DFT results

CaMg$_{2}$Hg$_{2}$ (space group #139) by hybrid DFT (HSE06) -> calculated VBM–CBM gap 0.0 eV